The point defect Bi(Sn) in Ba2TiSnO6 [Fm-3m] (1 of 4 replaced) was studied in PBEsol, where its substitutional energy equals 2.93 eV.
Within LDA, the point defect Nb(Zr) in ZrTiS4 [P-3m1] (1 of 4 replaced) (remark: doubtful: it includes the strain energy of another functional's geometry) is found to have a substitutional energy of 1.33 eV.